First-principles data

We ran DFT-r2SCAN on Sc₂PdIn₈ (space group P4/mmm) and found that its principal component of the electric field gradient at the scandium site is -0.25 ×10²¹ V/m², its EFG asymmetry parameter η at the Sc site is 0.00, its unsigned quadrupole coupling constant (QCC) of Sc is 1.32 MHz, its position of the highest-frequency peak in the scandium NQR spectrum is 0.284 MHz, its principal component of the electric field gradient at the palladium site is 0.68 ×10²¹ V/m² and its EFG asymmetry parameter η at the Pd site is 0.00. When Ti4CoGa3 (space group Pmm2) is calculated with DFT-r2SCAN, the principal component of the electric field gradient at the cobalt site is 2.22 ×10²¹ V/m², the EFG asymmetry parameter η at the Co site is 0.86, the unsigned quadrupole coupling constant (QCC) of Co is 22.6 MHz and the position of the highest-frequency peak in the cobalt NQR spectrum is 4.45 MHz. When Ba₂MgSbAs (space group Cmc2₁) is calculated with r²SCAN+rVV10, the principal component of the electric field gradient at the magnesium site is 0.80 ×10²¹ V/m², the EFG asymmetry parameter η at the Mg site is 0.54, the unsigned quadrupole coupling constant (QCC) of Mg is 3.87 MHz, the position of the highest-frequency peak in the magnesium NQR spectrum is 1.10 MHz, the principal component of the electric field gradient at the antimony site is -8.72 ×10²¹ V/m² and the EFG asymmetry parameter η at the Sb site is 0.14. We ran DFT-r2SCAN on Pd₃Pt₂Al (space group Cmmm) and found that its principal component of the electric field gradient at the aluminum site is -0.52 ×10²¹ V/m², its EFG asymmetry parameter η at the Al site is 0.88, its unsigned quadrupole coupling constant (QCC) of Al is 1.84 MHz and its position of the highest-frequency peak in the aluminum NQR spectrum is 0.497 MHz. We ran DFT-r2SCAN on TiNbAuZn (space group Pmmm) and found that its principal component of the electric field gradient at the titanium site is 3.54 ×10²¹ V/m², its EFG asymmetry parameter η at the Ti site is 0.11, its unsigned quadrupole coupling constant (QCC) of Ti is 21.1 MHz, its position of the highest-frequency peak in the titanium NQR spectrum is 4.52 MHz, its principal component of the electric field gradient at the niobium site is 3.93 ×10²¹ V/m² and its EFG asymmetry parameter η at the Nb site is 0.28. When MgIn₂Po₄ (space group I4̄2m) is calculated with r²SCAN+rVV10, the principal component of the electric field gradient at the magnesium site is 0.40 ×10²¹ V/m², the EFG asymmetry parameter η at the Mg site is 0.00, the unsigned quadrupole coupling constant (QCC) of Mg is 1.94 MHz, the position of the highest-frequency peak in the magnesium NQR spectrum is 0.582 MHz, the principal component of the electric field gradient at the indium site is -1.38 ×10²¹ V/m² and the EFG asymmetry parameter η at the In site is 0.00. When CsAgSnBr₆ (space group P312) is calculated with r²SCAN+rVV10, the principal component of the electric field gradient at the cesium site is -5.65 ×10²¹ V/m², the EFG asymmetry parameter η at the Cs site is 0.00, the unsigned quadrupole coupling constant (QCC) of Cs is 0.468 MHz, the position of the highest-frequency peak in the cesium NQR spectrum is 0.100 MHz, the principal component of the electric field gradient at the silver site is 1.58 ×10²¹ V/m² and the EFG asymmetry parameter η at the Ag site is 0.00. When La₃InSn₄ (space group Fmm2) is calculated with DFT-r2SCAN, the principal component of the electric field gradient at the indium site is 5.64 ×10²¹ V/m², the EFG asymmetry parameter η at the In site is 0.11, the unsigned quadrupole coupling constant (QCC) of In is 105 MHz and the position of the highest-frequency peak in the indium NQR spectrum is 17.5 MHz. When Cs2Cu2ThSe4 (space group C2/m) is calculated with r²SCAN+rVV10, the principal component of the electric field gradient at the cesium site is -8.25 ×10²¹ V/m², the EFG asymmetry parameter η at the Cs site is 0.02, the unsigned quadrupole coupling constant (QCC) of Cs is 0.684 MHz, the position of the highest-frequency peak in the cesium NQR spectrum is 0.147 MHz, the principal component of the electric field gradient at the copper site is -1.40 ×10²¹ V/m² and the EFG asymmetry parameter η at the Cu site is 0.91. When C₈H₉Cl₂NO₄ (space group P1̄) is calculated with r²SCAN+rVV10, the principal component of the electric field gradient at the nitrogen site is 1.97 ×10²¹ V/m², the EFG asymmetry parameter η at the N site is 0.30, the unsigned quadrupole coupling constant (QCC) of N is 0.973 MHz and the position of the highest-frequency peak in the nitrogen NQR spectrum is 0.803 MHz. We ran DFT-r2SCAN on TiMnGa (space group P6₃/mmc) and found that its principal component of the electric field gradient at the titanium site is -1.45 ×10²¹ V/m², its EFG asymmetry parameter η at the Ti site is 0.00, its unsigned quadrupole coupling constant (QCC) of Ti is 8.67 MHz, its position of the highest-frequency peak in the titanium NQR spectrum is 1.86 MHz, its principal component of the electric field gradient at the manganese site is 6.37 ×10²¹ V/m² and its EFG asymmetry parameter η at the Mn site is 0.00. When Hg3O(AsO4) (space group P21/c) is calculated with DFT-r2SCAN, the principal component of the electric field gradient at the arsenic site is 5.78 ×10²¹ V/m², the EFG asymmetry parameter η at the As site is 0.86, the unsigned quadrupole coupling constant (QCC) of As is 43.4 MHz and the position of the highest-frequency peak in the arsenic NQR spectrum is 24.2 MHz. When Y₄RuPd₃ (space group P4/mmm) is calculated with DFT-r2SCAN, the principal component of the electric field gradient at the ruthenium site is 3.78 ×10²¹ V/m², the EFG asymmetry parameter η at the Ru site is 0.00, the unsigned quadrupole coupling constant (QCC) of Ru is 42.1 MHz and the position of the highest-frequency peak in the ruthenium NQR spectrum is 12.6 MHz. We ran r²SCAN+rVV10 on C3H11N6O3PS2 (space group P-1) and found that its principal component of the electric field gradient at the phosphorus site is -4.84 ×10²¹ V/m² and its EFG asymmetry parameter η at the P site is 1. We ran DFT-r2SCAN on Li2AgSiF8 (space group Cmmm) and found that its principal component of the electric field gradient at the silicon site is -1.48 ×10²¹ V/m² and its EFG asymmetry parameter η at the Si site is 0.03. We ran r²SCAN+rVV10 on La₆Sn₂SbTe₃ (space group C2/m) and found that its principal component of the electric field gradient at the tin site is 1.45 ×10²¹ V/m², its EFG asymmetry parameter η at the Sn site is 0.03, its principal component of the electric field gradient at the antimony site is 2.29 ×10²¹ V/m², its EFG asymmetry parameter η at the Sb site is 0.66, its unsigned quadrupole coupling constant (QCC) of Sb is 30.1 MHz and its position of the highest-frequency peak in the antimony NQR spectrum is 8.42 MHz.